Simulation summary

We ran r²SCAN on O16Sr2Zr7 [R-3] and found that its highest polar LO phonon frequency is 731 1/cm.
We ran r²SCAN+U and HSE06 on orthorhombic O3SmTi and found that its highest polar LO phonon frequency is 685 1/cm.
When GaLa2O6Sc [P2_1/c] is calculated with r²SCAN, the highest polar LO phonon frequency is 655 1/cm.
When K3O8V [I-42m] is calculated with r²SCAN, the highest polar LO phonon frequency is 945 1/cm.
When Ba3Cl3F6In [P6_3/m] is calculated with r²SCAN, the highest polar LO phonon frequency is 452 1/cm.
When FeO6SbV [P4_2nm] is calculated with r²SCAN+U and HSE06, the highest polar LO phonon frequency is 802 1/cm.
We ran r²SCAN on B6BaF2O24Si3Y6 [P3m1] and found that its highest polar LO phonon frequency is 1240 1/cm.
We ran r²SCAN on BiO4Ta [P-1] and found that its highest polar LO phonon frequency is 896 1/cm.